Relaxed structures from a DFT study of NH2 adsorbed on Rh(211) precovered with 2.8 CH2CHCH2 per nm²

They can include metastable forms and reference structures, such as a clean host or a free molecule. Learned potentials proposed many of the starting structures, and made any amorphous part.

A slab (C9H17NRh72), relaxed in rev-vdW-DF2 with the first 36 atoms held:
99
Lattice="10.4379 0 0 -2.0876 10.227 0 0 0 25" pbc="T T F"
Rh 9.394 0.852 6
Rh 7.307 2.557 6
Rh 5.219 4.261 6
Rh 3.131 5.966 6
Rh 1.044 7.67 6
Rh -1.044 9.375 6
Rh 3.479 0 6.778
Rh 1.392 1.704 6.778
Rh -0.696 3.409 6.778
Rh 7.654 5.114 6.778
Rh 5.567 6.818 6.778
Rh 3.479 8.523 6.778
Rh 5.915 0.852 7.556
Rh 3.827 2.557 7.556
Rh 1.74 4.261 7.556
Rh -0.348 5.966 7.556
Rh 8.002 7.67 7.556
Rh 5.915 9.375 7.556
Rh 0 0 8.334
Rh 8.35 1.704 8.334
Rh 6.263 3.409 8.334
Rh 4.175 5.114 8.334
Rh 2.088 6.818 8.334
Rh 0 8.523 8.334
Rh 2.436 0.852 9.112
Rh 0.348 2.557 9.112
Rh 8.698 4.261 9.112
Rh 6.611 5.966 9.112
Rh 4.523 7.67 9.112
Rh 2.436 9.375 9.112
Rh 6.959 0 9.89
Rh 4.871 1.704 9.89
Rh 2.783 3.409 9.89
Rh 0.696 5.114 9.89
Rh -1.392 6.818 9.89
Rh 6.959 8.523 9.89
Rh 9.385 0.837 10.65
Rh 7.3 2.549 10.642
Rh 5.21 4.256 10.64
Rh 3.114 5.955 10.649
Rh -1.049 9.37 10.646
Rh 1.032 7.661 10.657
Rh 1.395 1.681 11.441
Rh 9.728 3.392 11.403
Rh 7.639 5.094 11.399
Rh 5.54 6.806 11.401
Rh 3.454 8.519 11.422
Rh 1.377 10.216 11.445
Rh 5.917 0.841 12.193
Rh 3.839 2.553 12.22
Rh 1.727 4.281 12.182
Rh -0.353 5.966 12.228
Rh 8.003 7.672 12.181
Rh 5.915 9.378 12.219
Rh 10.424 0.009 12.997
Rh 8.355 1.709 13.013
Rh 6.254 3.403 13.009
Rh 4.169 5.115 13.024
Rh 2.094 6.82 13.011
Rh -0.02 8.508 12.985
Rh 0.333 2.574 13.693
Rh 8.668 4.241 13.69
Rh 6.567 5.921 13.67
Rh 4.508 7.669 13.699
Rh 2.4 9.343 13.805
Rh 2.401 0.845 13.882
Rh 2.737 3.439 14.449
Rh 4.923 1.747 14.47
Rh 0.658 5.124 14.498
Rh 8.969 6.775 14.458
Rh 6.936 8.456 14.458
Rh 4.917 10.203 14.493
H 0.946 8.187 15.713
H -1.124 9.734 15.707
C 1.648 0.347 15.832
C 1.617 9.057 15.752
C 3.038 0.104 15.968
H 8.523 1.54 16.038
H 6.564 3.198 16.008
N 7.937 7.598 16.051
C 5.865 2.383 16.241
C 7.813 0.741 16.286
H 1.214 1.229 16.313
H 2.3 6.295 16.271
C 2.861 4.201 16.388
C 1.892 5.282 16.36
H 2.51 8.884 16.37
H 3.624 0.89 16.459
C 6.444 1.087 16.495
H 3.901 4.525 16.518
C 0.507 5.139 16.635
H 7.385 6.928 16.593
H 8.45 8.209 16.694
H 5.047 2.683 16.904
H 6.141 10.146 16.875
H 2.59 3.339 17.02
H 0.125 4.173 16.984
H -0.06 6.008 16.974
H 5.836 0.378 17.068

A slab (C9H17NRh72), relaxed in rev-vdW-DF2 with the first 36 atoms held:
99
Lattice="10.4379 0 0 -2.0876 10.227 0 0 0 25" pbc="T T F"
Rh 9.394 0.852 6
Rh 7.307 2.557 6
Rh 5.219 4.261 6
Rh 3.131 5.966 6
Rh 1.044 7.67 6
Rh -1.044 9.375 6
Rh 3.479 0 6.778
Rh 1.392 1.704 6.778
Rh -0.696 3.409 6.778
Rh 7.654 5.114 6.778
Rh 5.567 6.818 6.778
Rh 3.479 8.523 6.778
Rh 5.915 0.852 7.556
Rh 3.827 2.557 7.556
Rh 1.74 4.261 7.556
Rh -0.348 5.966 7.556
Rh 8.002 7.67 7.556
Rh 5.915 9.375 7.556
Rh 0 0 8.334
Rh 8.35 1.704 8.334
Rh 6.263 3.409 8.334
Rh 4.175 5.114 8.334
Rh 2.088 6.818 8.334
Rh 0 8.523 8.334
Rh 2.436 0.852 9.112
Rh 0.348 2.557 9.112
Rh 8.698 4.261 9.112
Rh 6.611 5.966 9.112
Rh 4.523 7.67 9.112
Rh 2.436 9.375 9.112
Rh 6.959 0 9.89
Rh 4.871 1.704 9.89
Rh 2.783 3.409 9.89
Rh 0.696 5.114 9.89
Rh -1.392 6.818 9.89
Rh 6.959 8.523 9.89
Rh 7.3 2.548 10.64
Rh 5.213 4.256 10.639
Rh 3.115 5.954 10.649
Rh -1.048 9.368 10.649
Rh 9.386 0.837 10.653
Rh 1.033 7.66 10.657
Rh 1.395 1.679 11.442
Rh 9.733 3.393 11.402
Rh 7.641 5.094 11.398
Rh 5.54 6.805 11.405
Rh 3.458 8.516 11.424
Rh 1.38 10.216 11.446
Rh 5.916 0.839 12.189
Rh 3.831 2.559 12.209
Rh 1.729 4.277 12.182
Rh -0.349 5.966 12.229
Rh 8.003 7.674 12.185
Rh 5.913 9.375 12.228
Rh 10.423 0.008 13.003
Rh 8.359 1.716 13.008
Rh 6.252 3.398 13.012
Rh 4.17 5.106 13.021
Rh 2.097 6.818 13.013
Rh -0.011 8.508 12.986
Rh 0.336 2.574 13.696
Rh 8.674 4.243 13.689
Rh 6.57 5.915 13.671
Rh 4.508 7.655 13.698
Rh 2.415 9.339 13.809
Rh 2.414 0.843 13.877
Rh 7.015 0.012 14.502
Rh 4.936 1.726 14.465
Rh 2.749 3.431 14.45
Rh 0.661 5.124 14.499
Rh 8.975 6.773 14.46
Rh 6.93 8.441 14.461
H 0.974 8.175 15.716
H -1.115 9.707 15.683
C 1.648 0.327 15.818
C 1.633 9.054 15.76
H 8.078 2.001 15.938
C 3.039 0.095 15.967
N 7.942 7.586 16.053
C 7.156 1.462 16.195
C 5.939 2.255 16.239
H 6.1 3.34 16.181
H 2.458 6.174 16.244
H 1.201 1.203 16.297
C 2.872 4.054 16.437
C 1.981 5.195 16.364
H 2.521 8.897 16.385
H 3.613 0.884 16.463
C 7.276 0.118 16.632
H 3.926 4.298 16.618
C 0.586 5.163 16.632
H 7.394 6.914 16.597
H 8.454 8.199 16.697
H 6.174 9.967 16.913
H 5.229 1.973 17.033
H 2.511 3.203 17.035
H 0.136 4.238 17.008
H 0.093 6.08 16.964
H 4.348 9.866 17.145

A slab (C9H17NRh72), relaxed in rev-vdW-DF2 with the first 36 atoms held:
99
Lattice="10.4379 0 0 -2.0876 10.227 0 0 0 25" pbc="T T F"
Rh 9.394 0.852 6
Rh 7.307 2.557 6
Rh 5.219 4.261 6
Rh 3.131 5.966 6
Rh 1.044 7.67 6
Rh -1.044 9.375 6
Rh 3.479 0 6.778
Rh 1.392 1.704 6.778
Rh -0.696 3.409 6.778
Rh 7.654 5.114 6.778
Rh 5.567 6.818 6.778
Rh 3.479 8.523 6.778
Rh 5.915 0.852 7.556
Rh 3.827 2.557 7.556
Rh 1.74 4.261 7.556
Rh -0.348 5.966 7.556
Rh 8.002 7.67 7.556
Rh 5.915 9.375 7.556
Rh 0 0 8.334
Rh 8.35 1.704 8.334
Rh 6.263 3.409 8.334
Rh 4.175 5.114 8.334
Rh 2.088 6.818 8.334
Rh 0 8.523 8.334
Rh 2.436 0.852 9.112
Rh 0.348 2.557 9.112
Rh 8.698 4.261 9.112
Rh 6.611 5.966 9.112
Rh 4.523 7.67 9.112
Rh 2.436 9.375 9.112
Rh 6.959 0 9.89
Rh 4.871 1.704 9.89
Rh 2.783 3.409 9.89
Rh 0.696 5.114 9.89
Rh -1.392 6.818 9.89
Rh 6.959 8.523 9.89
Rh 7.3 2.547 10.64
Rh 5.214 4.255 10.639
Rh 3.115 5.954 10.649
Rh -1.047 9.368 10.649
Rh 9.386 0.837 10.653
Rh 1.033 7.66 10.657
Rh 1.395 1.679 11.442
Rh 9.733 3.393 11.402
Rh 7.641 5.094 11.398
Rh 5.54 6.805 11.405
Rh 3.458 8.516 11.424
Rh 1.381 10.216 11.446
Rh 5.916 0.838 12.189
Rh 3.831 2.559 12.21
Rh 1.73 4.276 12.182
Rh -0.349 5.965 12.229
Rh 8.003 7.673 12.185
Rh 5.914 9.375 12.228
Rh 10.424 0.008 13.003
Rh 8.36 1.716 13.008
Rh 6.253 3.397 13.013
Rh 4.171 5.105 13.021
Rh 2.098 6.817 13.013
Rh -0.01 8.508 12.986
Rh 0.338 2.574 13.696
Rh 8.674 4.242 13.689
Rh 6.57 5.914 13.671
Rh 4.508 7.654 13.698
Rh 2.415 9.339 13.809
Rh 2.415 0.841 13.877
Rh 7.016 0.011 14.502
Rh 4.937 1.724 14.466
Rh 2.752 3.43 14.452
Rh 0.66 5.124 14.498
Rh 8.976 6.772 14.46
Rh 6.931 8.44 14.461
H 0.979 8.171 15.716
H -1.112 9.698 15.679
C 1.648 0.32 15.816
C 1.636 9.052 15.76
H 8.082 1.998 15.938
C 3.039 0.092 15.967
N 7.942 7.584 16.053
C 7.162 1.457 16.195
C 5.943 2.248 16.24
H 6.102 3.333 16.184
H 2.496 6.138 16.243
H 1.197 1.193 16.295
C 1.996 5.171 16.367
H 2.525 8.897 16.385
H 3.611 0.882 16.464
C 2.861 4.013 16.451
C 7.284 0.113 16.631
C 0.599 5.173 16.628
H 7.394 6.911 16.596
H 3.917 4.231 16.651
H 8.453 8.196 16.698
H 6.183 9.963 16.91
H 5.234 1.962 17.033
H 2.472 3.165 17.037
H 0.128 4.261 17.011
H 0.13 6.104 16.957
H 4.357 9.859 17.146

A slab (C9H17NRh72), relaxed in rev-vdW-DF2 with the first 36 atoms held:
99
Lattice="10.4379 0 0 -2.0876 10.227 0 0 0 25" pbc="T T F"
Rh 9.394 0.852 6
Rh 7.307 2.557 6
Rh 5.219 4.261 6
Rh 3.131 5.966 6
Rh 1.044 7.67 6
Rh -1.044 9.375 6
Rh 3.479 0 6.778
Rh 1.392 1.704 6.778
Rh -0.696 3.409 6.778
Rh 7.654 5.114 6.778
Rh 5.567 6.818 6.778
Rh 3.479 8.523 6.778
Rh 5.915 0.852 7.556
Rh 3.827 2.557 7.556
Rh 1.74 4.261 7.556
Rh -0.348 5.966 7.556
Rh 8.002 7.67 7.556
Rh 5.915 9.375 7.556
Rh 0 0 8.334
Rh 8.35 1.704 8.334
Rh 6.263 3.409 8.334
Rh 4.175 5.114 8.334
Rh 2.088 6.818 8.334
Rh 0 8.523 8.334
Rh 2.436 0.852 9.112
Rh 0.348 2.557 9.112
Rh 8.698 4.261 9.112
Rh 6.611 5.966 9.112
Rh 4.523 7.67 9.112
Rh 2.436 9.375 9.112
Rh 6.959 0 9.89
Rh 4.871 1.704 9.89
Rh 2.783 3.409 9.89
Rh 0.696 5.114 9.89
Rh -1.392 6.818 9.89
Rh 6.959 8.523 9.89
Rh 9.384 0.837 10.649
Rh 7.3 2.548 10.642
Rh 5.209 4.255 10.642
Rh 3.115 5.954 10.649
Rh -1.05 9.37 10.645
Rh 1.031 7.662 10.657
Rh 1.396 1.682 11.44
Rh 9.73 3.392 11.402
Rh 7.638 5.093 11.4
Rh 5.539 6.807 11.401
Rh 3.457 8.517 11.417
Rh 1.378 10.215 11.441
Rh 5.919 0.838 12.193
Rh 3.834 2.548 12.226
Rh 1.729 4.281 12.182
Rh -0.353 5.967 12.23
Rh 8 7.674 12.182
Rh 5.914 9.38 12.219
Rh 10.423 0.013 13.007
Rh 8.356 1.712 13.008
Rh 6.255 3.404 13.014
Rh 4.167 5.114 13.025
Rh 2.095 6.826 13.01
Rh -0.017 8.506 12.971
Rh 0.333 2.576 13.694
Rh 8.674 4.239 13.69
Rh 6.561 5.923 13.669
Rh 4.507 7.673 13.698
Rh 2.416 9.362 13.807
Rh 2.397 0.849 13.903
Rh 7.019 -0.001 14.501
Rh 4.912 1.716 14.465
Rh 2.749 3.445 14.455
Rh 0.664 5.138 14.499
Rh 8.951 6.759 14.46
Rh 6.935 8.462 14.459
H -0.512 8.962 15.453
C 0.297 9.672 15.66
C 1.631 9.094 15.753
H 1.622 8.009 15.897
C 2.034 0.762 16.033
H 8.503 1.688 15.963
H 6.386 3.179 16.102
N 7.919 7.6 16.053
H 0.985 1.003 16.232
H 2.443 6.309 16.169
C 7.877 0.835 16.251
C 5.778 2.283 16.291
C 1.991 5.324 16.321
C 2.925 4.219 16.387
H 2.308 9.607 16.445
C 6.497 1.052 16.518
H 3.976 4.512 16.497
H 2.763 1.355 16.591
C 0.608 5.254 16.633
H 7.356 6.943 16.599
H 8.426 8.22 16.693
H 8.394 0.049 16.81
H 0.091 6.164 16.948
H 4.926 2.461 16.958
H 2.626 3.391 17.047
H 0.197 4.324 17.042
H 5.983 0.284 17.104
